Computed values

| crystal | symmetry | theory | remark | result |
|---|---|---|---|---|
| Ag2MgSc2 | P4/mbm, #127 | r²SCAN | metallic, and in good metals electrons carry most of the heat | Pugh ratio (K/G) 3.53; longitudinal acoustic velocity 4.44 km/s; transverse speed of sound 2.01 km/s; average sound velocity 2.27 km/s; θ_Debye 245 K; minimum lattice thermal conductivity κ_min 0.62 W/m·K |
| FrO6W2 | I41/amd, #141 | r2SCAN+U | - | abs(m_spin) on W (SOC) 0.23 μ_B; total spin magnetic moment with spin-orbit coupling 0.87 μB per formula unit |
| Ag2BaGeS2Se2 | C2, #5 | r2SCAN+rVV10 | - | electron effective mass at 14° from the c axis 0.37 mₑ; electron mass parallel to the b-axis 0.41 mₑ; m_e* at 14° from the (100) plane normal 0.46 mₑ |
| AlBi2K2Li | Ibam, #72 | HSE06 | - | theoretical direct band gap 1.24 eV; theoretical fundamental gap including spin–orbit effects 0.63 eV; theoretical minimum direct band gap with spin-orbit coupling 0.63 eV |